We ran DFT (r2SCAN) on rhombohedral calcium zirconium trioxide (No. 161) and found that its clamped-ion dielectric permittivity ε(∞) is 4.14, its min. optical phonon freq. (Γ point) is 179 cm⁻¹ and its highest zone-centre phonon wavenumber with the longitudinal-optical (LO) correction is 769 cm⁻¹. When RbNb4O6 (P4/mmm) is calculated with DFT (r2SCAN), the average volume per atom is 13 A^3/atom.